DFT results

Within ωB97M-V//ωB97X-D3(BJ), gaseous CoF2(NH2)⁻ (anion of: amidodifluorocobalt) (remark: a structure keeps a stray imaginary mode) is found to have a ground-state spin multiplicity of 4. Within ωB97M-V//ωB97X-D3(BJ), gaseous WH2Cl⁺ (cation of: chlorodihydridotungsten) is found to have a ground-state spin multiplicity of 3.